Computed values

formula  symmetry  case  method  remark  result
amorphous-phase Ga₂O₃  -  Ga atom (neighbours O at 1.87, 1.89, 1.89 and 2.01 Å; nearest metal Ga at 2.86 Å; 1.73 Å from the defect) at an O vacancy (charge +1; the missing O was bonded to 3 Ga; nearest metals Ga at 1.7 Å, Ga at 1.9 Å, Ga at 2.4 Å, Ga at 3.3 Å and Ga at 3.6 Å)  LAK on r²SCAN geometries  a learned potential made the glass; this form is never the stable one in HSE06  local s spin magnetization inside the PAW sphere 0.048 electrons; p-projected spin density integrated over the atomic PAW sphere 0.051 electrons; atomic d spin population ρ_d within the PAW radius 0.014 electrons
a shorted capacitor of polar (Pca21) Hf0.5Zr0.5O2 (001) between Mo(110) electrodes  -  8 cation planes thick, ordered alloy, bcc Mo strained to fit the film, abrupt single-domain model, polarization counted from cubic fluorite, with 1 O added for each outermost cation at its top interface, polarized toward the top interface  r²SCAN+rVV10  the same calculation in HSE06 missed its lab check  electron Schottky barrier height with polarization pointing away from the interface 1.57 eV; n-type SBH (polarization into the interface) 1.55 eV; hole SBH at the interface on the tail side of the polarization vector 3.04 eV; E_F − E_V at the interface that the polarisation points towards 3.06 eV
amorphous Ta2O5  -  one He atom, at one cell's lowest site, centred 3.16 Å from the nearest atom of the undisturbed glass, closest contact He to O 3.16 Å, at rest  r²SCAN+rVV10  a learned potential made the glass  highest harmonic frequency of the guest (host atoms fixed) 80 cm⁻¹
m-phase ZrO₂ (P21/c), Ta dopant at 12.5% of cation sites, compensating cation vacancies at 3.12% of cation sites  -  zero external stress, random alloy modelled by one Zr₂₇Ta₄O₆₄ SQS  r²SCAN+rVV10  not checked against measurements  average high-frequency dielectric constant ε_∞ 4.93
an isolated pair of neutral As and W atoms  -  lowest electronic state found, relative to the separate atoms  scalar-relativistic CCSD(T)  not checked against measurements; lacks spin-orbit coupling, which matters here  E_int at R = 1 Å 186.4 eV; E_int at R = 1.1 Å 118.3 eV; E_int at R = 1.3 Å 48.35 eV; E_int at R = 1.4 Å 30.21 eV; E_int at R = 1.5 Å 17.99 eV; E_int at R = 1.6 Å 9.700 eV
gas-phase dissociative ionization e⁻ + SiEt2Cl → SiEt2⁺ + Cl + 2 e⁻  -  -  PBE0-D3(BJ)//ωB97X-D3(BJ)  not checked against measurements  thermodynamic threshold energy at 0 K 11.29 eV
wurtzite zinc oxide  P6₃mc, hexagonal  (Sn(Zn)–Al(Zn)) defect complex, charge state +1  r2SCAN meta-GGA  such values missed their lab check  initial-state ΔBE(O 1s) vs. defect-free crystal (single atom at r = 1.2 Å from defect center) 0.22 eV; initial-state ΔBE(O 1s) vs. defect-free crystal (single atom at r = 2.0 Å from defect center) 0.88 eV; initial-state E_B(defective) − E_B(pristine) for O 1s, averaged over 2 atoms 2.7 Å from the defect center 0.82 eV; initial-state E_B(defective) − E_B(pristine) for O 1s, averaged over 2 atoms 3.0 Å from the defect center 0.68 eV; initial-state ΔBE(O 1s) vs. defect-free crystal (single atom at r = 3.8 Å from defect center) 0.46 eV; initial-state ΔBE(O 1s) vs. defect-free crystal (single atom at r = 4.6 Å from defect center) 0.40 eV
reaction HfH₃(g) + e⁻ → HfH₂(g) + H⁻(g)  -  -  B2GP-PLYP-D3(BJ)//ωB97X-D3(BJ)  not checked against measurements  thermodynamic threshold energy at 0 K 2.65 eV
gas-phase dissociation Rh(EtCp)(C2H4)2 → Rh(EtCp)(C2H4) + C2H4  -  -  ωB97M-V//ωB97X-D3(BJ)  not checked against measurements  dissociation energy at 0 K 1.57 eV
single P adatom on clean InP(110)  -  -  transition-state theory on rev-vdW-DF2 with r²SCAN+rVV10's prefactor  the same calculation in r2SCAN+rVV10 missed its lab check on barriers  k_hop per path along the easiest direction (T = 25 °C) 14000 s⁻¹; k_hop per path along the easiest direction (T = 100 °C) 820000 s⁻¹; k_hop per path along the easiest direction (T = 250 °C) 8.4e+07 s⁻¹; k_hop per path along the easiest direction (T = 400 °C) 1.1e+09 s⁻¹
beta-Si3N4  P63/m  Sb on Si's site, net spin 1 μB at charge 0 and 0 μB at charge -1, in a metastable form at charge -1  HISS  one charge is never the lowest (negative U); such values missed their lab check  photon energy of vertical emission on electron capture at charge 0, if radiative 1.12 eV; vertical photoionization energy for electron emission from charge state -1 3.54 eV; vertical emission energy for radiative capture of a hole by the defect in charge state -1 3.09 eV; optical ionization energy (vertical) for hole detrapping from charge 0 5.51 eV
gas-phase dissociative ionization e⁻ + Ti(NMe2)(OH)2 → Ti(OH)2 + NMe2⁺ + 2 e⁻  -  -  PBE0-D3(BJ)//ωB97X-D3(BJ)  not checked against measurements; a ground state's spin is unsure; the ion is taken intact, though it has a lower isomer  thermodynamic threshold energy at 0 K 12.11 eV
diamond cubic Si  Fd-3m  Au on Si's site next to B on Si's site, charge 0, spin 1, about C1 symmetry, nucleus: Si with 4 Si at 2.35 to 2.39 Å, 3.6 Å from the atom with the most spin  HSE06 hybrid DFT  the ground state is unsure; the isotropic part lacks core polarization  isotropic hyperfine constant a(²⁹Si) -18.6 MHz; anisotropic part b of the silicon-29 hyperfine interaction (where A∥ = a + 2b) -3.21 MHz
Ge-H hydrolysis of GeH(GeH₃)(OH)-H by H2O (Ge cluster model, aqueous)  -  in neat water with 3 additional explicit waters, direct route without adduct formation  PBE0-D3(BJ)/SMD//B3LYP-D4  this method missed its lab check  ΔG(separated reactants → reactant complex) at 25 °C 11.0 kJ mol⁻¹; Gibbs free energy of activation for Ge–O bond formation, Ge–H bond cleavage and 3 H transfers at 25 °C relative to the separated reactants 150.5 kJ mol⁻¹; G(product complex) − G(separated reactants) at 25 °C 2.3 kJ mol⁻¹
hydroxylated monoclinic HfO2(-111), with 2.3 terminal OH and 2.3 bridging OH per nm²  -  surface O atom (bonded to 2 Hf, and to Hf of the adsorbate; 0.6 Å below the adsorbate-free surface's top heavy atom) beside the adsorbed product of the step (O)2HfCl2* + H2O → (O)2HfCl(OH)* + HCl (earlier: HfCl4 binds at O-H and loses Cl as HCl, then the grafted group loses Cl as HCl to another O-H), coverage 0.76 per nm²  r²SCAN on r²SCAN+rVV10 geometries  the product may have lower forms  ground-state q_Bader(O) -1.26 e; Bader charge on O in the core-hole state, including the charge of the hole -0.76 e
AlH₂(CH₂CHCH₂)(ads) on NiAl(110) with Al/Ni termination  -  -  rev-vdW-DF2  -  d_min(Al–Ni), adsorbate Al to surface Ni 2.39 Å; nearest-neighbor distance from adsorbate Al to surface Al 2.62 Å; d_min(H–Al), adsorbate H to surface Al 1.78 Å; d_min(H–Ni), adsorbate H to surface Ni 1.56 Å; adsorbate Al–C bond length 2.00 Å; maximum C–C bond distance in the adsorbate 1.48 Å